* C8H14N2O7 (space group P-1): r²SCAN+rVV10 mean net atomic charge of C from Bader analysis 0.81 e, mean net atomic charge of H from Bader analysis 0.36 e, mean net atomic charge of O from Bader analysis -1.25 e, mean net atomic charge of N from Bader analysis -1.36 e